Calculated properties

At the r²SCAN level, a (1 1 0)-oriented Ti<sub>4</sub>Ag<sub>3</sub> surface (I4/mmm, #139) (8.1 Å thick film) shows a surface energy of 1.9 J/m2.
At the PET-OMat-S (machine-learned potential) level, a V<sub>Ti</sub><sup>×</sup> center (site 1 of 3) in Ti<sub>5</sub>Co<sub>6</sub>Cu (C2/m, #12) (relative to the pure elements, supercell of 24 atoms) shows a formation energy of 2.6 eV.
At the LDA level, a (110)-oriented slab of MnCoPtGa (approximately 8 Å thick) shows a computed band gap of 0.0 eV.
According to PET-OMat-S (machine-learned potential), W8Mo (I4/mmm) has a formation energy of 0.0 eV/atom.
At the MS1 level, a (11-20)-oriented ordered Mg<sub>0.4</sub>Zn<sub>0.6</sub>S<sub>0.6</sub>Te<sub>0.4</sub> surface (R3m, #160) (8.2 Å thick film) shows an ionization potential of 5.7 eV.
According to B3LYP, ordered Cd<sub>0.25</sub>Hg<sub>0.75</sub>Te (I-42m, #121) has a volume of 38 Å³/atom.
At the HISS+SOC level, a (0 1 0)-oriented Na<sub>4</sub>TlI<sub>5</sub> surface (Immm, #71) (6.6 Å thick film) shows an ionization potential of 6.4 eV.
According to r²SCAN, a (1 0 1)-oriented scheelite-type calcium molybdate surface (9.5 Å thick film) has an electron affinity of 2.3 eV.
At the r²SCAN+rVV10 level, Ir3Pt2Ni (P-1) shows a density of states within about 0.4 eV of the Fermi level of 1.240 states/eV per atom.
At the r²SCAN level, a (010)-oriented slab of Ti<sub>2</sub>Al (thickness ~9 Å, Cd replacing the outermost Al atoms) (remark: doubtful) shows a work function of 4.5 eV.
At the r²SCAN level, a Ti<sub>Hf</sub> center in Hf<sub>2</sub>TaPt<sub>9</sub> (P4/mmm, #123) (on 1 of 4 sublattice sites) shows a density of states within about 0.4 eV of the Fermi level of 0.560 states/eV per atom, a spin polarisation near the Fermi level of 19.74 % and a largest spin moment on one atom of 0.734 μB.
At the optB86b-vdW level, a (111)-oriented slab of ThPb<sub>3</sub> (approximately 11 Å thick) shows a work function of 3.9 eV.
At the HSE12 level, NiPtO4 (P2/m) shows a computed band gap of 2.1 eV.
At the HSE level, a (1 0 0)-oriented ScPtAg surface (P4/nmm, #129) (8.7 Å thick film) (remark: doubtful) shows a density of states within about 0.2 eV of the Fermi level of 0.385 states/eV per atom.
At the HSE level, the (110) surface of ScPt2Zn (P4/mmm) (9.3 Å film) shows a density of states within about 0.2 eV of the Fermi level of 0.243 states/eV per atom.
At the vdW-DF level, a neutral Al interstitial in BaPt4Al6 (P-6m2) (33-atom cell, from the pure elements) (remark: doubtful: it includes the strain energy of another functional's geometry) shows a formation energy of 3.5 eV.
At the r²SCAN level, Si substituting for Ge (9-fold site) in LaRh6Ge4 (P-6m2) (25% Si) shows a density of states within about 0.4 eV of the Fermi level of 0.370 states/eV per atom.
According to r²SCAN+D3(BJ), a neutral I vacancy in a sheet of YInI6 (32-atom cell) has an electron affinity of 4.7 eV.
At the HSE level, the (001) surface of Fe2Pd5 (C2/c) (3.5 Å film) shows a work function of 4.3 eV.
According to WC, LaIrPtSi<sub>2</sub> (P4/nmm, #129) (remark: doubtful: it includes the strain energy of another functional's geometry) has a formation energy of -1.1 eV/atom.
At the r²SCAN level, MnPt<sub>4</sub>Ni<sub>4</sub> (I4/mmm, #139) shows a lattice constant a of 8.019 Å, a lattice constant c of 3.700 Å, a density of 14.94 g/cm³, a mean distance to the nearest neighbour of 2.583 Å and a mean distance from Ni to its 12 nearest neighbours of 2.634 Å.
According to GGA-PBEsol, a Cd<sub>Li</sub> center in alpha-lithium oxide (2.5% Cd doping) has a net spin moment of the cell of 0.999 μB and a largest spin moment on one atom of 0.172 μB.
At the rVV10 level, a V<sub>Sr</sub><sup>×</sup> center in SrMg<sub>2</sub>Ag<sub>9</sub> (R-3m, #166) (simulation box of 48 atoms) shows a density of states within about 0.4 eV of the Fermi level of 0.317 states/eV per atom.
At the r²SCAN+D3(BJ) level, a sheet of 2H-MoSSe (P63mc) (1 layer) (remark: doubtful) shows an electron affinity of 4.5 eV.
According to HSE, a (10-10)-oriented La<sub>3</sub>CoGa<sub>3</sub>Ge<sub>2</sub> surface (P-62m, #189) (12.4 Å thick film) has a magnetic moment of 0.1 μB/atom.
According to r²SCAN+SOC, a (0 0 1)-oriented La<sub>2</sub>WN<sub>4</sub> surface (Fddd, #70) (13.1 Å thick film) has an ionization potential of 5.1 eV.
According to GGA-PBEsol, a (10-10)-oriented EuHgPb surface (P6<sub>3</sub>mc, #186) (8.6 Å thick film) (remark: doubtful: the average over energy may be far from the value at the Fermi level itself, and can even change the other way) has a density of states within about 0.2 eV of the Fermi level of 1.373 states/eV per atom and a spin polarisation near the Fermi level of 72.12 %.
According to HSE, a (11-20)-oriented TiPo surface (P6<sub>3</sub>/mmc, #194) (7.4 Å thick film) has a computed band gap of 0.0 eV.
According to GGA-PBEsol, a Ta<sub>Pt</sub> center in L12 CoPt<sub>3</sub> (on 1 of 24 sublattice sites) (remark: doubtful) has a net spin moment of the cell of 19.23 μB.
According to HSE, a V<sub>Ge</sub><sup>×</sup> center (site 3 of 4) in Rh<sub>3</sub>IrGe<sub>4</sub> (Pm, #6) (relative to the pure elements, supercell of 32 atoms) (remark: doubtful: it includes the strain energy of another functional's geometry) has a formation energy of 3.6 eV.
At the HISS level, Au<sub>2</sub>Ag<sub>3</sub>In<sub>2</sub> (C2/m, #12) shows a density of states within about 0.4 eV of the Fermi level of 0.227 states/eV per atom.
According to r²SCAN, MnPt3O6 (Cmmm) (remark: not the ground state) has a lattice constant a of 7.142 Å, a lattice constant b of 10.03 Å and a lattice constant c of 3.187 Å.